Computed values

orthorhombic Na2TmWO4(PO4) (Ibca); r²SCAN; P-site Vzz: 1.50 ×10²¹ V/m²; electric field gradient asymmetry η at the phosphorus nucleus: 0.19
monoclinic RbTlHfS3 (rubidium thallium hafnium sulfide) (P21/m); r²SCAN+rVV10; Rb-site Vzz: 5.40 ×10²¹ V/m²; electric field gradient asymmetry η at the rubidium nucleus: 0.70; modulus of the rubidium nuclear quadrupole coupling e²Qq/h: 17.4 MHz; highest-frequency Rb NQR line: 9.40 MHz; Tl-site Vzz: -13.6 ×10²¹ V/m²; electric field gradient asymmetry η at the thallium nucleus: 0.61
Rb2NaUI6 (P21/c); r²SCAN+U; Rb-site Vzz: -1.17 ×10²¹ V/m²; electric field gradient asymmetry η at the rubidium nucleus: 0.25; modulus of the rubidium nuclear quadrupole coupling e²Qq/h: 3.78 MHz; highest-frequency Rb NQR line: 1.91 MHz; Na-site Vzz: 0.137 ×10²¹ V/m²; electric field gradient asymmetry η at the sodium nucleus: 0.95
tetragonal TbYV2O8 (terbium yttrium vanadium oxide) (I-4m2); r²SCAN; Y-site Vzz: 3.72 ×10²¹ V/m²; electric field gradient asymmetry η at the yttrium nucleus: 0.00
rhombohedral Ca4Zn3Al intermetallic (R-3m); r²SCAN; Al-site Vzz: -0.05 ×10²¹ V/m²; electric field gradient asymmetry η at the aluminum nucleus: 0.00; modulus of the aluminum nuclear quadrupole coupling e²Qq/h: 0.179 MHz; highest-frequency Al NQR line: 0.054 MHz
tetragonal CaPtAl5 intermetallic (P4/mmm); r²SCAN; Ca-site Vzz: 0.80 ×10²¹ V/m²; electric field gradient asymmetry η at the calcium nucleus: 0.00; modulus of the calcium nuclear quadrupole coupling e²Qq/h: 0.785 MHz; highest-frequency Ca NQR line: 0.168 MHz
tetragonal Sr2Zn4SnGe3 (strontium zinc tin germanide) (P-4m2); r²SCAN; Sr-site Vzz: 2.41 ×10²¹ V/m²; electric field gradient asymmetry η at the strontium nucleus: 0.12; modulus of the strontium nuclear quadrupole coupling e²Qq/h: 17.8 MHz; highest-frequency Sr NQR line: 2.96 MHz; Sn-site Vzz: -18.0 ×10²¹ V/m²; electric field gradient asymmetry η at the tin nucleus: 0.00
tetragonal La2AuZn4Al3 intermetallic (P-4m2); r²SCAN; La-site Vzz: 4.57 ×10²¹ V/m²; electric field gradient asymmetry η at the lanthanum nucleus: 0.42; modulus of the lanthanum nuclear quadrupole coupling e²Qq/h: 22.8 MHz; highest-frequency La NQR line: 4.79 MHz
tetragonal Bi2Cu2HfO4S2 (I4/mmm); r²SCAN; O-site Vzz: -1.99 ×10²¹ V/m²; electric field gradient asymmetry η at the oxygen nucleus: 0.38; modulus of the oxygen nuclear quadrupole coupling e²Qq/h: 1.23 MHz; highest-frequency O NQR line: 0.359 MHz; S-site Vzz: 2.18 ×10²¹ V/m²; electric field gradient asymmetry η at the sulfur nucleus: 0.00
triclinic TlVI4 (thallium vanadium iodide) (P-1); r²SCAN+U+rVV10; Tl-site Vzz: -10.4 ×10²¹ V/m²; electric field gradient asymmetry η at the thallium nucleus: 0.28; V-site Vzz: -5.74 ×10²¹ V/m²; electric field gradient asymmetry η at the vanadium nucleus: 0.47; modulus of the vanadium nuclear quadrupole coupling e²Qq/h: 7.22 MHz; highest-frequency V NQR line: 1.51 MHz
GdCo3B2 (P6/mmm); r²SCAN; Gd-site Vzz: 38.9 ×10²¹ V/m²; electric field gradient asymmetry η at the gadolinium nucleus: 0.00; modulus of the gadolinium nuclear quadrupole coupling e²Qq/h: 1194 MHz; highest-frequency Gd NQR line: 597 MHz; Co-site Vzz: 3.56 ×10²¹ V/m²; electric field gradient asymmetry η at the cobalt nucleus: 0.91
orthorhombic BiCl3 (bismuth chloride) (Pnma); r²SCAN+rVV10; Bi-site Vzz: -21.4 ×10²¹ V/m²; electric field gradient asymmetry η at the bismuth nucleus: 0.77; modulus of the bismuth nuclear quadrupole coupling e²Qq/h: 218 MHz; highest-frequency Bi NQR line: 34.6 MHz